Computed values

Cs2Au2Se3 [No. 15] by r2SCAN+rVV10 → elastic shear modulus 6.1 GPa, Young's modulus 16.2 GPa, Poisson's coefficient ν 0.34, density ρ 6.44 g/cc, bulk modulus B 16.1 GPa, Ranganathan–Ostoja-Starzewski anisotropy index 1.3
Lu2NBr3 [No. 12] by r2SCAN with spin–orbit coupling → VB spin splitting 0.00 meV, valence-band spin-splitting coefficient α 0.00 eV Å, spin-orbit-induced spin splitting in the conduction band 0.00 meV, spin-splitting strength α in the conduction band 0.00 eV Å
NaCu2RuCl8 [No. 2], recoil-free γ-ray resonance absorption by ruthenium-99 by r2SCAN+rVV10 → Ru Mössbauer isomer shift with respect to ruthenium metal -0.41 mm/s, e²qQ for Ru 0.94 mm/s, main component V_zz of the EFG tensor at Ru 12.2 ×10²¹ V/m², electric field gradient asymmetry η at the ruthenium nucleus 0.46
HfNbO4 [No. 14] by DFT (r2SCAN) → size of the spin moment per niobium atom with spin-orbit interaction included 0.46 μB